Computed values

| Crystal | Space group | Method | Bulk modulus K [GPa] |
|---|---|---|---|
| Zr3Ti3CoS2 | P-62m | PBEsol | 155 |
| YZr3Cu2 | P4mm | PBEsol | 98 |
| BaCa2ZnSe4 | Cmcm | PBEsol | 47 |
| YIr3B2 | P6/mmm | r2SCAN | 263 |
| Sc8AsP5S2 | Immm | PET-OMAD-S (machine-learned potential) | 99 |
| TaTi4WRu6 | Imm2 | PET-OMat-S (machine-learned potential) | 224 |
| LiSn3BiTe5 | R3m | PBEsol | 38 |
| Ca2ScAl2Se6 | C2 | PET-MAD-S 1.6 (machine-learned potential) | 53 |